Computed values

crystal & space group & system & functional & result \\
\hline
GeNi$_3$Pd$_3$Si$_2$ & #174 & under biaxial strain of +1.6% in the (0001) plane & r²SCAN & average DOS within approximately ±0.2 eV of the Fermi level 0.229 states/eV per atom \\
nisbite (NiSb$_2$) & - & under biaxial strain of -1.5% in the (010) plane & RPBE & average DOS within approximately ±0.2 eV of the Fermi level 0.428 states/eV per atom \\
BaSrSi4 & P2/m & +1.5% biaxial strain in the (010) plane & DFT-LDA & average DOS within approximately ±0.2 eV of the Fermi level 0.257 states/eV per atom; strain energy 3.714 meV atom⁻¹; mean in-plane stress σ$_∥$ (positive = tensile) 1.708 GPa \\
Co$_2$GaAl intermetallic & #123 & biaxially strained by +1.6% in the (100) plane, cell otherwise fixed & r²SCAN & average DOS within approximately ±0.2 eV of the Fermi level 0.494 states/eV per atom; average v$_F$ 2.448 10⁵ m/s \\